DFT results

crystal & symmetry & case & functional & remark & surface energy [J/m2] & measured \\
\hline
CoPd5Ge2Si & Amm2 & (102) surface & r²SCAN & - & 1.25 & - \\
La$_{2}$Th$_{3}$ & I4/mmm & (107)-oriented surface & r2SCAN+rVV10 & - & 1.15 & - \\
MnTc$_{3}$O$_{8}$ & C222 & (101)-oriented surface & r²SCAN & - & 1.05 & - \\
AuAs3 & I-42d & (101) surface & r2SCAN+rVV10 & - & 0.44 & - \\
Mn$_{2}$AlC & P6$_{3}$/mmc & (10$\bar{1}$1)-oriented surface & PBEsol & - & 2.14 & - \\
YZn$_{2}$AlSe$_{5}$ & R3m & (10$\bar{1}$1)-oriented surface & r2SCAN+rVV10 & - & 0.50 & - \\
Ba$_{4}$P$_{2}$S & I$\bar{4}$2d & (211)-oriented surface & r2SCAN+rVV10 & perhaps lowered by a distortion & 0.68 & - \\
Na$_{2}$MgPb & P4/nmm & (201)-oriented surface & r²SCAN & - & 0.40 & - \\
NiIr$_{7}$ & Fm$\bar{3}$m & (110)-oriented surface & r²SCAN & - & 2.88 & - \\
CaY2O4 & I-42d & (110) surface & r²SCAN & - & 1.52 & - \\
Ag$_{2}$TaSbO$_{6}$ & C2/m & (11$\bar{1}$)-oriented surface & r²SCAN & - & 0.85 & - \\
SiO2 & I-43m & (321) surface & r2SCAN+rVV10 & perhaps lowered by a distortion & 1.42 & SiO2 (amorphous): mean surface energy = 0.26 J/m² (siloxane (Si-O-Si) surface) \\
LaCuAl & P-62m & (21-31) surface & r2SCAN+rVV10 & - & 1.36 & - \\
CuAl & P2$_{1}$3 & (110)-oriented surface & PBEsol & - & 1.28 & - \\
Ca$_{9}$Nb$_{7}$O$_{24}$ & P$\bar{1}$ & (001)-oriented surface & r²SCAN & - & 1.13 & - \\
Cr$_{2}$Mn$_{3}$ & I4/mmm & (100)-oriented surface & r2SCAN+rVV10 & - & 2.01 & - \\
ScAlCO & R$\bar{3}$m & (01$\bar{1}$5)-oriented surface & r²SCAN & - & 1.69 & - \\
U$_{2}$Ir$_{3}$Zn & P6$_{3}$/mmc & (11$\bar{2}$2)-oriented surface & r²SCAN & - & 1.80 & - \\
MnPd$_{2}$ & P4/mmm & (103)-oriented surface & r²SCAN & - & 1.60 & - \\
MnTh2N4 & I4/mmm & (101) surface & PBEsol & - & 1.67 & - \\
AgCuI2 & I-42d & (001) surface & r2SCAN+rVV10 & - & 0.26 & - \\
MnAl$_{5}$ & P$\bar{6}$2m & (10$\bar{1}$0)-oriented surface & r²SCAN & - & 1.19 & - \\
Y3CuTe5 & Cm & (001) surface & r²SCAN & - & 0.38 & - \\
TlCd$_{3}$O(OH)$_{4}$F$_{3}$ & P1 & (100)-oriented surface & r2SCAN+rVV10 & may be polar & 0.86 & - \\
FeSc$_{2}$AlO$_{6}$ & P31m & (0001)-oriented surface & r2SCAN+U & may be polar & 1.49 & - \\
Cs$_{2}$Se$_{2}$O$_{7}$ & P2$_{1}$ & (11$\bar{2}$)-oriented surface & r²SCAN & perhaps lowered by a distortion & 0.18 & - \\
AlPO$_{4}$ & I$\bar{4}$ & (130)-oriented surface & r²SCAN & - & 0.45 & - \\
BaWSe$_{4}$ & Pnma & (210)-oriented surface & r2SCAN+rVV10 & perhaps lowered by a distortion & 0.25 & - \\
LaAl$_{7}$V$_{6}$O$_{18}$ & R$\bar{3}$ & (3$\bar{2}$$\bar{1}$2)-oriented surface & r²SCAN & may be polar & 1.32 & - \\
La4Cu3In5 & P-6m2 & (11-21) surface & PBEsol & - & 0.92 & - \\
ScTiMn$_{4}$ & R3m & (10$\bar{1}$7)-oriented surface & r²SCAN & - & 1.94 & - \\
MgSc$_{2}$ON$_{2}$ & P2$_{1}$/m & (11$\bar{2}$)-oriented surface & r²SCAN & - & 1.23 & - \\